DFT results

MoVS4 (#187) by rVV10 => formation enthalpy -0.98 eV atom⁻¹
θ-Al2Cu (#140) by OFR2 => formation enthalpy -0.16 eV atom⁻¹; vs experiment: formation enthalpy -9.75 kcal/mol, or -0.141 eV/atom (298 K)
Al2InBNP3 (Cm) by HSE06 => formation enthalpy -0.38 eV atom⁻¹
KAgZnSeS (#2) by r2SCAN+D3(BJ) (remark: doubtful: it includes the strain energy of another functional's geometry) => formation enthalpy -0.85 eV atom⁻¹
W3B2 (#127) by PET-OMat-S (machine-learned potential) => formation enthalpy -0.26 eV atom⁻¹
NbCr2C2 (#166) by RPA@r2SCAN => formation enthalpy -0.23 eV atom⁻¹
MgTiPtCu (#216) by SOGGA11 => formation enthalpy -0.58 eV atom⁻¹
Pt2CdCu (#123) by HSE06 (remark: doubtful: it includes the strain energy of another functional's geometry) => formation enthalpy -0.32 eV atom⁻¹
Cd3ZnSeTe3 (R3m) by optB86b-vdW (remark: doubtful: it includes the strain energy of another functional's geometry) => formation enthalpy -0.41 eV atom⁻¹
In2ZrF6 (#164) by r2SCAN (remark: doubtful: it includes the strain energy of another functional's geometry) => formation enthalpy -3.03 eV atom⁻¹
InAlPAs (#156) by r2SCAN+rVV10+SOC (remark: doubtful: it includes the strain energy of another functional's geometry) => formation enthalpy -0.47 eV atom⁻¹
Ta2Mo3N5 (P-6m2) by PET-OMat-S (machine-learned potential) => formation enthalpy -0.70 eV atom⁻¹
Nb2WC2 (#160) by HSE06 => formation enthalpy -0.48 eV atom⁻¹
Zr6Cr3CuIr2 (#65) by TM (remark: doubtful: it includes the strain energy of another functional's geometry) => formation enthalpy -0.24 eV atom⁻¹
TiNbV2N4 (#156) by r2SCAN => formation enthalpy -1.31 eV atom⁻¹
La3SbBiAs (#15) by PET-OMat-S (machine-learned potential) => formation enthalpy -1.26 eV atom⁻¹
BaMgCu2Si2 (P-3m1) by PBEsol => formation enthalpy -0.30 eV atom⁻¹
In2Ga2P3Sb (#35) by LDA => formation enthalpy -0.20 eV atom⁻¹
MgZn4SeTe4 (#44) by r2SCAN => formation enthalpy -0.69 eV atom⁻¹
ZrScFePd (#139) by r2SCAN => formation enthalpy -0.44 eV atom⁻¹
CrCo4 (#87) by r2SCAN (remark: doubtful) => formation enthalpy 0.14 eV atom⁻¹
V2CuSi (#123) by rMS-RPBEl => formation enthalpy -0.29 eV atom⁻¹
LuZr3N4 (Pm-3m) by OFR2 => formation enthalpy -2.01 eV atom⁻¹
YTiPt4Al2 (#187) by SCAN (remark: doubtful: it includes the strain energy of another functional's geometry) => formation enthalpy -1.32 eV atom⁻¹
AlPt2In (#63) by r2SCAN => formation enthalpy -0.76 eV atom⁻¹
Zn5Cu3 (P4/mmm) by PET-OMAD-S (machine-learned potential) (remark: doubtful: it relaxed to a cell whose proportions differ from the given one's by over 8%) => formation enthalpy -0.09 eV atom⁻¹
MgCuVO4 (#63) by MS0 => formation enthalpy -2.20 eV atom⁻¹
CdHgZn3S3Te2 (#8) by mBEEF (remark: doubtful: it includes the strain energy of another functional's geometry) => formation enthalpy -0.57 eV atom⁻¹
Heusler MnCo2Ti by PBEsol => formation enthalpy -0.27 eV atom⁻¹
HfSn3S3Se5 (P3m1) by SCAN (remark: doubtful: it includes the strain energy of another functional's geometry) => formation enthalpy -0.69 eV atom⁻¹
CrNi (P4/mmm) by r2SCAN => formation enthalpy 0.22 eV atom⁻¹
Mn2GaB6 (#166) by HSE06 => formation enthalpy 0.05 eV atom⁻¹